DFT results

TiN(111), with a full layer of NH in the places of the next N versus methylated amorphous SiO2 (a model of SiOCH), with 2.8 Si-CH3 and 1.4 OH per nm², initial uptake of bis(ethylcyclopentadienyl)ruthenium with no inhibitor, precursor at 10 Pa
functional: transition-state theory on rev-vdW-DF2//r2SCAN+rVV10 (no better than guessing on published processes)
remark: this method missed its lab check on sticking probabilities; first steps on ideal surfaces, not a film's selectivity; one patch of a glass that a learned potential made; the slab may have a lower form; this approach missed its lab check on selectivity; uptake on NH-covered TiN may be too low; uptake on SiOCH may be too high
log10 of the uptake rate on NH-covered TiN over that on SiOCH (250 °C): -7.3
log10 of the uptake rate on NH-covered TiN over that on SiOCH (350 °C): -6.6